When a (10-10) slab of trigonal Zr6CN2 (space group P-31m, No. 162) (19.6 Å film) is calculated with SOGGA, the near-Fermi-level density of states (DOS, window half-width ≈ 0.2 eV) is 0.988 states/eV per atom.

We ran HSE06 on a (1 1 0) slab of tetragonal Fe2Al intermetallic (space group I4/mmm, No. 139) (10.1 Å film) and found that its near-Fermi-level density of states (DOS, window half-width ≈ 0.2 eV) is 0.268 states/eV per atom, its spin polarization near EF is -7.60 % and its largest local spin magnetic moment μ_spin is 3.074 Bohr magnetons.

We ran optB86b-vdW on the (001) surface of Ta6RhPt5 (space group Immm) (17.8 Å film) and found that its near-Fermi-level density of states (DOS, window half-width ≈ 0.2 eV) is 0.754 states/eV per atom.

We ran PBEsol on a (10-10) slab of hexagonal MgSn5 intermetallic (space group P-62m, No. 189) (14.8 Å film) (remark: doubtful) and found that its near-Fermi-level density of states (DOS, window half-width ≈ 0.2 eV) is 0.467 states/eV per atom.

When a (110) slab of Y3Zn2Ga intermetallic (about 8 Å thick, with In for the outermost Ga) is calculated with mBEEF, the near-Fermi-level density of states (DOS, window half-width ≈ 0.2 eV) is 0.760 states/eV per atom.

We ran r²SCAN on a (0 1 0) slab of orthorhombic TiSi (titanium monosilicide) (space group Cmmm, No. 65) (8.3 Å film) and found that its near-Fermi-level density of states (DOS, window half-width ≈ 0.2 eV) is 0.748 states/eV per atom.

We ran LDA on a (110) slab of Cs2TlMnCl6 (cesium thallium manganese chloride) (about 8 Å thick (on the ordered crystal's own axes), with I for the outermost Cl) and found that its near-Fermi-level density of states (DOS, window half-width ≈ 0.2 eV) is 0.201 states/eV per atom, its spin polarization near EF is 83.55 % and its largest local spin magnetic moment μ_spin is 3.869 Bohr magnetons.

When the (110) surface of LaY5Al4 (space group P4/mmm) (10.0 Å film) is calculated with HSE12 (remark: doubtful), the near-Fermi-level density of states (DOS, window half-width ≈ 0.2 eV) is 0.495 states/eV per atom.

We ran PBEsol on a (1 0 0) slab of monoclinic Ta3Mo intermetallic (space group C2/m, No. 12) (9.2 Å film) and found that its near-Fermi-level density of states (DOS, window half-width ≈ 0.2 eV) is 0.943 states/eV per atom.

When a (10-10) slab of hexagonal TiCu2 intermetallic (space group P6/mmm, No. 191) (10.9 Å film) is calculated with optB86b-vdW, the near-Fermi-level density of states (DOS, window half-width ≈ 0.2 eV) is 0.834 states/eV per atom.

We ran r²SCAN+SOC on a (1 1 0) slab of tetragonal Ti2W intermetallic (space group I4/mmm, No. 139) (11.3 Å film) and found that its near-Fermi-level density of states (DOS, window half-width ≈ 0.2 eV) is 1.569 states/eV per atom.

When the (100) surface of WRh (space group Pmma) (13.2 Å film) is calculated with r²SCAN, the near-Fermi-level density of states (DOS, window half-width ≈ 0.2 eV) is 0.708 states/eV per atom.

We ran HSE12s on a (11-20) slab of rhombohedral MgIr2Zn6 intermetallic (space group R-3m, No. 166) (14.6 Å film) and found that its near-Fermi-level density of states (DOS, window half-width ≈ 0.2 eV) is 0.257 states/eV per atom.

We ran rVV10 on a (10-11) slab of VB2 (vanadium diboride) (about 8 Å thick) and found that its near-Fermi-level density of states (DOS, window half-width ≈ 0.2 eV) is 0.380 states/eV per atom.

When the (110) surface of Ru4AuAl5 (space group P4/mmm) (8.6 Å film) is calculated with LDA, the near-Fermi-level density of states (DOS, window half-width ≈ 0.2 eV) is 0.651 states/eV per atom.

When tetragonal Sc5Co4Pd intermetallic (space group P4/mmm, No. 123) is calculated with vdW-DF2, the near-Fermi-level density of states (DOS, window half-width ≈ 0.2 eV) is 0.640 states/eV per atom.

We ran LDA on a (1 0 0) slab of tetragonal ZrAu2Al2 intermetallic (space group P4/nmm, No. 129) (4.1 Å film) and found that its near-Fermi-level density of states (DOS, window half-width ≈ 0.2 eV) is 0.770 states/eV per atom.

We ran r²SCAN+rVV10 on a (10-10) slab of hexagonal NbPdSi (niobium palladium silicide) (space group P-62m, No. 189) (9.2 Å film) and found that its near-Fermi-level density of states (DOS, window half-width ≈ 0.2 eV) is 0.558 states/eV per atom.

We ran OFR2 on tetragonal LaRhPdIn2 intermetallic (space group P4/nmm, No. 129) and found that its near-Fermi-level density of states (DOS, window half-width ≈ 0.2 eV) is 0.668 states/eV per atom.

We ran vdW-DF3-opt1 on a (10-10) slab of trigonal VMoP2 (vanadium molybdenum phosphide) (space group P-3m1, No. 164) (10.9 Å film) and found that its near-Fermi-level density of states (DOS, window half-width ≈ 0.2 eV) is 0.667 states/eV per atom.

We ran r²SCAN on monoclinic GeSeTe (space group P21/m, No. 11) and found that its near-Fermi-level density of states (DOS, window half-width ≈ 0.2 eV) is 0.040 states/eV per atom.

We ran HSE06 on a (10-10) slab of trigonal Fe7GaAl4 intermetallic (space group P-3m1, No. 164) (7.0 Å film) (remark: doubtful: the cells may differ in a second way, such as a distortion that only some of them made, so their differences needn't come from the stated change) and found that its near-Fermi-level density of states (DOS, window half-width ≈ 0.2 eV) is 0.274 states/eV per atom, its spin polarization near EF is -13.27 % and its largest local spin magnetic moment μ_spin is 3.141 Bohr magnetons.

When a (10-10) slab of trigonal Cu2SnBi intermetallic (space group P-3m1, No. 164) (7.3 Å film) is calculated with PBEsol, the near-Fermi-level density of states (DOS, window half-width ≈ 0.2 eV) is 0.330 states/eV per atom.

When a (10-10) slab of hexagonal YRu2 intermetallic (space group P63/mmc, No. 194) (9.0 Å film) is calculated with PBEsol, the near-Fermi-level density of states (DOS, window half-width ≈ 0.2 eV) is 1.324 states/eV per atom.